Calculated properties

intermetallic MnFe3Al4 (space group P4/mmm, no. 123) by PBEsol → average DOS within approximately ±0.4 eV of the Fermi level 1.036 states/eV per atom, spin polarisation of the electronic states near the Fermi level -53.69 %, maximum local spin moment 2.177 μ_B
ordered Sn0.25Ge0.75 (space group Cmcm, no. 63) by LDA → average DOS within approximately ±0.4 eV of the Fermi level 0.076 states/eV per atom
hafnium tantalum niobium carbide Hf3Ta2NbC6 (space group P-1, no. 2), neutral C vacancy defect (Vac(C)) (next to 3 Hf, 2 Nb and 1 Ta), supercell of 24 atoms by PBEsol → average DOS within approximately ±0.4 eV of the Fermi level 0.296 states/eV per atom
Pd3SeSTe4 (space group Cm, no. 8), Sb-for-Te substitution (Sb(Te)) (site 1 of 4), on 1 of 12 sublattice sites by PBEsol → average DOS within approximately ±0.4 eV of the Fermi level 0.450 states/eV per atom
TaWSi4 (space group C2/m) by HSE06 → average DOS within approximately ±0.4 eV of the Fermi level 0.204 states/eV per atom
tantalum molybdenum silicide TaMoSi (space group P-62m, no. 189), Mn-for-Mo substitution (Mn(Mo)), on 1 of 9 sublattice sites by PBEsol → average DOS within approximately ±0.4 eV of the Fermi level 0.363 states/eV per atom
intermetallic NiAl7 (space group Fm-3m, no. 225), neutral Al vacancy defect (Vac(Al)) (next to 12 Al), supercell of 64 atoms by HSE06 (remark: doubtful) → average DOS within approximately ±0.4 eV of the Fermi level 0.380 states/eV per atom
intermetallic Y2Ir4NiGa3 (space group C222, no. 21) by HISS → average DOS within approximately ±0.4 eV of the Fermi level 0.382 states/eV per atom
GaInNAs (space group Cm, no. 8), P-for-N substitution (P(N)) (next to 1 Ga and 3 In), on 1 of 8 sublattice sites by r²SCAN → average DOS within approximately ±0.4 eV of the Fermi level 0.118 states/eV per atom
Ti3Si (space group Pm-3n), Nb substituting for Ti, 1 in 24 by r²SCAN → average DOS within approximately ±0.4 eV of the Fermi level 1.324 states/eV per atom
intermetallic LaTi2Zn9 (space group R-3m, no. 166), Zr-for-Ti substitution (Zr(Ti)), 25% Zr doping by PBEsol → average DOS within approximately ±0.4 eV of the Fermi level 0.592 states/eV per atom, spin polarisation of the electronic states near the Fermi level -11.32 %, total spin moment m_s of the cell 4.3 μ_B, maximum local spin moment 1.004 μ_B
ordered Sr0.125Ca0.875 (space group Fm-3m, no. 225), La-for-Sr substitution (La(Sr)), on 1 of 4 sublattice sites by r²SCAN → average DOS within approximately ±0.4 eV of the Fermi level 1.156 states/eV per atom
CaF2-type nickel disilicide, Ru-for-Si substitution (Ru(Si)), on 1 of 16 sublattice sites by SCAN → average DOS within approximately ±0.4 eV of the Fermi level 0.348 states/eV per atom
intermetallic Ti3Zn2Ga (space group C2/m, no. 12) by HSE06 → average DOS within approximately ±0.4 eV of the Fermi level 0.635 states/eV per atom
intermetallic Ti4MnAu3 (space group P4/mmm, no. 123), neutral Ti antisite on the Au site (Ti(Au)) (12-fold site), supercell of 32 atoms by r²SCAN (remark: doubtful: the cells may be in different spin or electronic states, so their differences needn't come from the stated change) → average DOS within approximately ±0.4 eV of the Fermi level 0.741 states/eV per atom, spin polarisation of the electronic states near the Fermi level 9.55 %, total spin moment m_s of the cell 9.862 μ_B, maximum local spin moment 1.409 μ_B
yttrium indium sulfide Y4InS2 (space group P21/m, no. 11), neutral Y vacancy defect (Vac(Y)) (4-fold site), supercell of 28 atoms by r²SCAN → average DOS within approximately ±0.4 eV of the Fermi level 0.570 states/eV per atom